GaPa2As (Cmcm, No. 63) | r2SCAN meta-GGA | bulk modulus B0 102 GPa
MnAlO4H (Pm, No. 6) | r2SCAN meta-GGA | bulk modulus B0 198 GPa
MoSc2O5 (P21/c, No. 14) | r2SCAN meta-GGA | ρ_calc 4.87 g/cm3 | E_coh per atom 6.64 eV per atom | density of states at the Fermi level 0.054 per eV per atom
SrTiSi4N7 (P63mc), double counting: following, bands: pbesol, kelvin: 600 | PBEsol+DMFT at 600 K | magnetic-ion share of the DMFT DOS at the gap edge where that share is smaller (0 if gapless or if a wide band sets the gap) 85 %
TiCo3S5 (C2/m, No. 12) | r2SCAN+rVV10 (remark: the magnetic order is undecided) | largest atom-resolved magnetic moment 2.04 Bohr magnetons | saturation magnetization 0.05 T | absolute value of the spin polarization at EF 22 % | energy of the lowest non-ferromagnetic order relative to the ferromagnetic state -51 meV per magnetic atom
Ni2Sb2Se5 (P63/mmc, No. 194) | r2SCAN+rVV10 | ρ_calc 6.33 g/cm3 | formation energy with respect to competing phases 57 meV atom⁻¹ | E_coh per atom 3.49 eV per atom
Ni2HfO5 (Pnnm, No. 58) | HSE06 hybrid DFT | net magnetization 0.0 μB per atom
Ga2B3 (P-3m1) | r2SCAN meta-GGA | net magnetization 0.0 μB per atom
SnTi3 (Pm-3n, No. 223), (221) surface | r2SCAN meta-GGA | work function 3.7 eV
Be3Sc2C3 (P63/mmc, No. 194), (10-13) surface | r2SCAN meta-GGA | surface energy per unit area 2.4 J/m²
Ir7Ni7Ta4Se2 (Immm, No. 71) | r2SCAN+rVV10 | ρ_calc 14.98 g/cm3 | E_coh per atom 6.84 eV per atom | density of states at the Fermi level 0.508 per eV per atom
Bi5In2Cd2Li5 (C2/m, No. 12), (11-1) surface | r2SCAN+rVV10 | surface energy per unit area 0.4 J/m²